DFT results

* Au-Al compound Au2Al, film, in (001) orientation,, around 11 angstroms thick, outermost gold swapped out for zinc: HSE06 work function Φ 4.01 eV
* Ti-W compound TiW2 [I4/mmm, No. 139], (100) face, 11.0-Å-thick slab: PBEsol work function Φ 4.01 eV
* Bi4Sb2SeTe8, neutral selenium antisite on the antimony site in a sheet, 30 atoms per supercell: r2SCAN (remark: doubtful) work function Φ 5.08 eV
* cobalt(II) tellurite (CoTeO3) [Pnma, No. 62], (001) face, 5.3-Å-thick slab: PBEsol (remark: not the ground state; doubtful) work function Φ 3.57 eV
* Ta-Co-Al compound TaCo4Al5 [P4/mmm, No. 123], (110) face, 6.0-Å-thick slab: PBEsol work function Φ 4.73 eV
* Nb-Pd compound NbPd, film, in (100) orientation,, approximately 9 Å thick, indexed in the ordered unit cell, with V on the outermost Nb sites: r2SCAN (remark: doubtful) work function Φ 4.11 eV
* Mg-Zn-Bi compound MgZnBi, lead-on-bismuth substitution in a sheet, 1 in every 8 substituted: PBEsol (remark: doubtful) work function Φ 3.94 eV
* La-Co-Al-Sn compound La3CoAl3Sn2 [P-62m, No. 189], (10-10) face, 19.2-Å-thick slab: r2SCAN work function Φ 3.14 eV
* Ca-Pt-Au compound Ca4PtAu, film, in (001) orientation,, approximately 11 Å thick, indexed in the ordered unit cell, with Sr on the outermost Ca sites: HSE06 work function Φ 2.73 eV
* lithium radium silver arsenide LiRaAgAs2 [I-4m2, No. 119], (100) face, 9.2-Å-thick slab: r2SCAN work function Φ 2.87 eV
* scandium silver germanide ScAgGe [P-6m2, No. 187], (11-20) face, 10.8-Å-thick slab: r2SCAN work function Φ 4.26 eV
* strontium platinum aluminum silicide SrPtAl2Si [I4mm, No. 107], (100) face, 10.5-Å-thick slab: PBEsol work function Φ 3.93 eV
* Zr3MoRu2Si3 [Amm2], (010) surface, 17.7 Å film: PBEsol work function Φ 4.01 eV
* Ba2Ag, (100) film, about 12 Å thick, with Cu for the outermost Ag: PBEsol work function Φ 2.67 eV
* titanium rhodium silicide TiRhSi [Pnma, No. 62], (100) face, 12.4-Å-thick slab: HSE06 work function Φ 3.33 eV
* Hf-Ag-Zn compound HfAgZn, film, in (10-10) orientation,, approximately 13 Å thick, indexed in the unit cell of the ordered structure: optB88-vdW work function Φ 4.42 eV
* Y-Pt-Ni compound YPtNi [P-62m, No. 189], (10-10) face, 5.9-Å-thick slab: r2SCAN+rVV10 work function Φ 3.53 eV
* Ti2TaFe [P4/mmm], (110) surface, 10.5 Å film: r2SCAN work function Φ 4.36 eV
* Mg-Y-Pd compound MgYPd, film, in (001) orientation,, approximately 13 Å thick, indexed in the ordered unit cell, with Yb on the outermost Y sites: HSE06 work function Φ 2.82 eV
* TaW3, (010) film, about 9 Å thick ({110} on the underlying cubic axes), with Nb for the outermost Ta: HSE06 work function Φ 4.70 eV
* W-Pd compound WPd3 [I4/mmm, No. 139], (100) face, 3.8-Å-thick slab: HSE06 (remark: doubtful) work function Φ 5.15 eV
* Co-Pt-Cu compound CoPt2Cu2 [R-3m, No. 166], (10-11) face, 9.2-Å-thick slab: PBEsol work function Φ 5.09 eV
* Ca2CuO3 [Immm], (100) surface, 9.7 Å film: PBEsol+U work function Φ 3.08 eV
* ordered MoGe0.5Si1.5(110) [P4mm, No. 99], 6.8-Å-thick slab: rev-vdW-DF2 work function Φ 4.48 eV